H2 adsorbed on a full inhibitor layer of 2,2,6,6-tetramethyl-3,5-heptanedione (enol) (bound by Hthd + OH* → C11H19O2* + H2O; 1.4 per nm²) on amorphous SiO2 with 4.1 OH per nm² (1.45 nm² cell) was studied in ωB97M-V//r2SCAN+rVV10 (remark: r2SCAN+rVV10 missed its lab check on layers' densities and losses; one patch of a glass that a learned potential made; the reference surface relaxed to a lower form; the slab has a lower form), where its adsorption energy of the intact molecule, negative when bound equals -0.11 eV.

Within optB88-vdW//r2SCAN+rVV10, MoO2Cl2 adsorbed on a full inhibitor layer of pyridine (bound by pyridine → C5H4N* + ½ H2; 4.5 per nm²), less one molecule per cell, on bare TiN(100) (1.78 nm² cell) (remark: not checked against measurements; the adsorbed precursor is ionized, so this holds only at about one per cell) is found to have an adsorption energy of the intact molecule, negative when bound of -1.24 eV.

MoCl5 adsorbed on a full inhibitor layer of tris(dimethylamino)(methyl)silane (bound by SiMe(NMe2)3 → SiC5H15N2* + C2H6N*; 1.3 per nm²), less one molecule per cell, on bare (110) face of tungsten (1.48 nm² supercell) was studied in optB88-vdW//r2SCAN+rVV10 (remark: not checked against measurements), where its adsorption energy of the intact molecule, negative when bound equals -6.33 eV.

Within rev-vdW-DF2//r2SCAN+rVV10, MoCl5 adsorbed on a full inhibitor layer of butanal (bound by butanal → C4H7O* + ½ H2; 3.8 per nm²), less one molecule per cell, on bare (0001) face of ruthenium (1.57 nm² supercell) (remark: not checked against measurements; the inhibitors move aside, over an unknown barrier) is found to have an adsorption energy of the intact molecule, negative when bound of -3.63 eV.

Within ωB97M-V//r2SCAN+rVV10, WF6 adsorbed on a full inhibitor layer of acetic acid (bound by AcOH + OH* → C2H3O2* + H2O; 5.4 per nm²), less one molecule per cell, on a-Al2O3 with an OH site density of 7.2 sites/nm² (1.11 nm² supercell) (remark: not checked against measurements; one patch of a glass that a learned potential made; the reference layer relaxed to a lower form; the slab has a lower form) is found to have an adsorption energy of the intact molecule, negative when bound of -0.56 eV.

MoO2Cl2 adsorbed on a full inhibitor layer of acetylacetone (enol) (bound by Hacac + NH2* → C5H7O2* + NH3; 3.4 per nm²) on a-Si3N4 slab terminated by NH2 (4.3 nm⁻²) and NH (4.3 nm⁻²) (1.16 nm² supercell) was studied in r2SCAN+rVV10 (remark: not checked against measurements; one patch of a glass that a learned potential made; the slab has a lower form), where its adsorption energy of the intact molecule, negative when bound equals -1.01 eV.

Within r2SCAN+rVV10, HfCl4 adsorbed on a full inhibitor layer of benzenethiol (bound by PhSH → C6H5S* + ½ H2; 5.4 per nm²), less one molecule per cell, on bare Cu(111) (1.48 nm² cell) (remark: not checked against measurements) is found to have an adsorption energy of the intact molecule, negative when bound of -0.34 eV.

Within rev-vdW-DF2//r2SCAN+rVV10, bis(ethylbenzene)molybdenum adsorbed on a full inhibitor layer of acetylacetone (enol) (bound by Hacac → C5H7O2* + ½ H2; 3.3 per nm²), less one molecule per cell, on bare (110) face of molybdenum (1.54 nm² supercell) (remark: not checked against measurements) is found to have an adsorption energy of the intact molecule, negative when bound of -0.79 eV.

Tetrakis(dimethylamido)hafnium adsorbed on a full inhibitor layer of iodoethane (bound by EtI → C2H5* + I*; 1.7 per nm²), less one molecule per cell, on amorphous HfO2 with 6.7 OH per nm² (1.19 nm² cell) was studied in ωB97M-V//r2SCAN+rVV10 (remark: not checked against measurements; includes a rearrangement of the surface; one patch of a glass that a learned potential made), where its adsorption energy of the intact molecule, negative when bound equals -1.74 eV.